DFT results

crystal; symmetry; method; calculated minimum vertical gap between the valence and conduction bands [eV]
LaIr4Sn3Sb9; R3; HSE06 hybrid DFT; 0.79
KB3Se5; Pna21; r2SCAN meta-GGA; 2.61